DFT results

When the La4Pd2Ag5(001) surface (space group P2/m) (8.9 Å film) is calculated with r2SCAN+SOC (remark: doubtful: it includes the strain energy of another functional's geometry), the surface formation energy is 1.1 J/m^2.
We ran AM05 on the point defect Hf_Y in double perovskite Ba2YSbO6 (space group Fm-3m) (1 in 4) (remark: doubtful) and found that its net spin magnetic moment per cell is 0.004 μ_B and its largest atomic spin magnetic moment is 0.000 μ_B.